amorphous 1:1:2 indium-gallium-zinc oxide, O atom (neighbours Ga at 1.82 Å (which has 3 O), Zn at 1.96 Å (4 O), In at 2.02 Å (4 O); 2.8 Å from the defect) at an O vacancy with one H 2.2 Å away (charge 0; as H on metal; the missing O was bonded to 2 Ga and 1 Zn; the metals nearest to the vacant site are Ga at 1.9 Å, Zn at 2.5 Å, Ga at 2.7 Å, Zn at 3.1 Å and Zn at 3.2 Å) / DFT (r2SCAN) (remark: not checked against measurements; a learned potential made the glass; this form is never the stable one in HSE06) / ¹⁷O a_iso: -44.1 MHz / smallest-magnitude principal component of the oxygen-17 hyperfine interaction: -33.6 MHz / ¹⁷O HFC tensor principal value of intermediate magnitude: -34.3 MHz / principal ¹⁷O HFCC (largest in magnitude): -64.5 MHz